PBEsol predicts that a neutral vacant gold site (14-fold site) in BaAu8Cu4 (C2/m) (26-atom cell) has a density of states within about 0.4 eV of the Fermi level of 0.269 states/eV per atom.
PBEsol predicts that Sb substituting for Sc in AlB2-type ScB2 (P6/mmm) (1 in 8) has a density of states within about 0.4 eV of the Fermi level of 0.300 states/eV per atom.
GAM predicts that HfCuZn4 (Cmmm) has a density of states within about 0.4 eV of the Fermi level of 0.368 states/eV per atom.
PBEsol gives carbon-site boron in Co3GaC (Pm-3m) (1 in 7) a density of states within about 0.4 eV of the Fermi level of 0.771 states/eV per atom.
OFR2 gives ZrTiTe4 (P2/m) a density of states within about 0.4 eV of the Fermi level of 0.426 states/eV per atom.
HSE06 predicts that Ge2SbS3 (P-1) has a density of states within about 0.4 eV of the Fermi level of 0.162 states/eV per atom.
MVS gives La8Sb5Te (I-4) a density of states within about 0.4 eV of the Fermi level of 0.922 states/eV per atom.
PBEsol predicts that a neutral vacant fluorine site (site 2 of 2) in Fr2KCdF6 (I4/m) (30-atom cell) (remark: doubtful: a label or description may not fit the structure that was computed) has a density of states within about 0.4 eV of the Fermi level of 0.551 states/eV per atom.
r2SCAN predicts that the neutral yttrium self-interstitial in Y8GeP3Te4 (R-3m) (32-atom cell) has a density of states within about 0.4 eV of the Fermi level of 0.403 states/eV per atom.
PBEsol+SOC predicts that Ta5B2P (Fmmm) has a density of states within about 0.4 eV of the Fermi level of 0.211 states/eV per atom.
HSE06 predicts that neutral carbon at an interstitial site in Nb5MoSn2 (P-4m2) (32-atom cell) has a density of states within about 0.4 eV of the Fermi level of 0.598 states/eV per atom.
r2SCAN gives a neutral phosphorus-on-aluminum antisite in Ga3AlP2Sb2 (P3m1) (32-atom cell) a density of states within about 0.4 eV of the Fermi level of 0.180 states/eV per atom.